First-principles data

## Cu [Fm-3m, cubic], step along [001] on the (110) surface, obtained from the unreconstructed stepped (320) surface with single-layer steps and 6.3 Å terraces
LDA on rescaled PBEsol geometries results
remark: rough, as it depends on the slab's thickness; such dipoles came out smaller than the few measured ones
electric dipole moment of one repeat length of step (positive for work function change ΔΦ < 0): 0.032 D

## W [Im-3m, cubic], step along [1-10] on the (110) surface, obtained from the unreconstructed stepped (9 9 -2) surface with single-layer steps and 14.2 Å terraces
DFT (PBEsol) results
remark: such dipoles came out smaller than the few measured ones
electric dipole moment of one repeat length of step (positive for work function change ΔΦ < 0): 0.352 D

## NiSi2, open step along [11-2] on the (111) surface, C1 (fluorite), unreconstructed, vicinal plane: (132), terrace: 7.6 Å wide with a complete Si-Ni-Si top layer, step: one layer high and stoichiometric, edge: most stable in PBEsol at the centre of the chemical potential window, lowest coordination number: 5 (silicon)
LDA on rescaled PBEsol geometries results
remark: such dipoles came out smaller than the few measured ones
electric dipole moment of one repeat length of step (positive for work function change ΔΦ < 0): -0.401 D

## MoSi2, step along [1-10] on the (110) surface, C11b structure, unreconstructed, one layer high, from the vicinal (2 2 -1) surface with terraces 15.6 Å wide, second lowest-energy edge termination in PBEsol at midway chemical potentials, whose least coordinated atom is Si with 5 neighbours, stoichiometric
DFT (PBEsol) results
remark: such dipoles came out smaller than the few measured ones
electric dipole moment of one repeat length of step (positive for work function change ΔΦ < 0): -0.223 D

## Ru [P6_3/mmc, hexagonal], open step along [1-100] on the (0001) surface, non-reconstructed (1 1 -2 11) vicinal with single-height steps separating terraces of width 7.4 Å, per-step average over the alternating pair
DFT (PBEsol) results
remark: such dipoles came out smaller than the few measured ones
electric dipole moment of one repeat length of step (positive for work function change ΔΦ < 0): 0.406 D

## CoSi2, B step (close-packed, with a triangular microfacet) on the (111) surface, CaF2 structure, single-trilayer step on unreconstructed (221) vicinal, complete Si/Co/Si terraces of width 10.8 Å, minimum-energy PBEsol edge termination at the center of the chemical potential window, 6-coordinate Co as its least coordinated site, stoichiometry preserved
RPBE on rescaled PBEsol geometries results
remark: rough, as it depends on the slab's thickness; such dipoles came out smaller than the few measured ones
electric dipole moment of one repeat length of step (positive for work function change ΔΦ < 0): 0.154 D

## Mo [Im-3m, cubic], step along [1-11] on the (110) surface, obtained from the unreconstructed stepped (6 5 -1) surface with single-layer steps and 14.1 Å terraces
LDA on rescaled PBEsol geometries results
remark: such dipoles came out smaller than the few measured ones
electric dipole moment of one repeat length of step (positive for work function change ΔΦ < 0): 0.152 D

## TiN [Fm-3m], A step (close-packed, with a square microfacet) on the N-ended (111) surface, unreconstructed, one layer high, from the vicinal (112) surface with terraces 6.9 Å wide, second lowest-energy edge termination in PBEsol at midway chemical potentials, whose least coordinated atom is Ti with 3 neighbours, with 1.3 fewer N atoms per period than the crystal and its terraces would have
r²SCAN+rVV10 on rescaled PBEsol geometries results
remark: run without spin, though a magnetic state lies lower; such dipoles came out smaller than the few measured ones
electric dipole moment of one repeat length of step (positive for work function change ΔΦ < 0): 1.855 D